Within PBEsol on HSE06 geometries, C on N's site next to C on N's site in h-BN (P63/mmc) (at the measured lattice, charge -1, spin 1/2, about C2v symmetry) is found to have a summed spin population Σρ(B) of 0.23 electrons, a summed spin population Σρ(C) of 0.57 electrons and a summed spin population Σρ(N) of 0.20 electrons.